First-principles data

Q: What does r2SCAN+rVV10 give for Eu3Be3Si2As in P-6m2?
A: The bulk elastic modulus is 69 GPa.

Q: What does r2SCAN+U give for Cu2CrF9 in #15?
A: The highest magnetic moment on any atom is 2.18 μ_B, the spontaneous magnetization is 0.00 T and the min(E_non-FM) − E_FM is -144 meV per magnetic atom.

Task: estimate the HSE06 hybrid DFT result for LiSrVO4 in P21.
Answer: theoretical E_g (direct) 5.22 eV

Q: What does r2SCAN meta-GGA give for TiTaN3 in #62?
A: The theoretical electronic band gap is 0.00 eV.